Computed values

At the transition-state theory on r2SCAN+rVV10 level, the reaction [C6H6N]* + MoCl5 → Cl* + [C6H6N]MoCl4 at a full inhibitor layer of aniline (bound by aniline + OH* → C6H6N* + H2O; 4.6 per nm²) on HfO2(-111) (monoclinic, hydroxylated, terminal OH 2.3/nm², bridging OH 2.3/nm²) (lateral cell area 1.31 nm², under 10 Pa of gas) (remark: not checked against measurements; a higher saddle may lie on the way; an unconfirmed saddle; with estimated vibrations) shows a log10(net TOF / s⁻¹) at 250 °C, without competing reactions of -23.1, a log10(net TOF / s⁻¹) at 400 °C, without competing reactions of -18.2 and a log10(net TOF / s⁻¹) at 550 °C, without competing reactions of -15.0.